Calculated properties

r2SCAN meta-GGA predicts that AuIn2Sn2Sb (R-3m) has a density of states within about 0.2 eV of the Fermi energy of 0.383 states/eV per atom.
SG4 predicts that a (1 0 0) slab of monoclinic Ag2Au6Zn3 (No. 12) (13.9 Å film) has a density of states within about 0.2 eV of the Fermi energy of 0.322 states/eV per atom.
mBEEF gives a (0 0 1) slab of orthorhombic MgN3Zr2 (No. 62) (14.3 Å film) a density of states within about 0.2 eV of the Fermi energy of 0.220 states/eV per atom.
DFT-LDA predicts that a slab cut parallel to the (100) plane of CuMg4Zn (about 13 Å thick, with Cd for the outermost Mg) has a density of states within about 0.2 eV of the Fermi energy of 0.353 states/eV per atom.
SCAN+rVV10 predicts that the (100) surface of BaAg3Sb2 (C2/m) (7.9 Å film) has a density of states within about 0.2 eV of the Fermi energy of 0.207 states/eV per atom.
rev-vdW-DF2 predicts that a 2D sheet of monoclinic Se6Sn2V (No. 12) (1 layer) has a density of states within about 0.2 eV of the Fermi energy of 0.476 states/eV per atom, a spin polarisation of the electronic states near the Fermi level of 53.75 % and a largest single-site spin moment (m_max) of 0.908 μB.
HSEsol gives the (10-11) surface of Ca4S3 (R-3m) (10.2 Å film) a density of states within about 0.2 eV of the Fermi energy of 0.232 states/eV per atom.
r2SCAN+SOC gives a (0 1 0) slab of orthorhombic AgMo6 (No. 69) (10.9 Å film) a density of states within about 0.2 eV of the Fermi energy of 0.689 states/eV per atom.
r2SCAN meta-GGA gives the (10-10) surface of SrPtZn (P-62m) (12.5 Å film) a density of states within about 0.2 eV of the Fermi energy of 0.295 states/eV per atom.
GGA-PBEsol gives a (0 1 0) slab of orthorhombic Ni2P3Ti4 (No. 38) (5.4 Å film) a density of states within about 0.2 eV of the Fermi energy of 1.224 states/eV per atom.
GGA-PBEsol predicts that a (1 1 0) slab of tetragonal Ca4Se5Y (No. 87) (13.0 Å film) has a density of states within about 0.2 eV of the Fermi energy of 0.247 states/eV per atom.
WC gives tetragonal IrW (No. 123) a density of states within about 0.2 eV of the Fermi energy of 0.439 states/eV per atom and a Fermi velocity averaged over the Fermi surface of 7.919 10⁵ m/s.